{"formula": "wurtzite GaN", "sg": "P63mc", "case": "fluorine at the nitrogen position adjacent to zinc at the gallium position (F_N–Zn_Ga), charge 0, spin 1/2, about C1 symmetry, nucleus: Ga with 4 N at 1.94 to 1.95 Å, 3.16 Å from the atom with the most spin", "xc": "r²SCAN on HSE06 geometries", "remark": "this charge is never the stable one", "nuclear quadrupole coupling constant (NQCC) of gallium-69 [MHz]": -3.01, "net unpaired spin inside the atomic Voronoi polyhedron [electrons]": 0.010}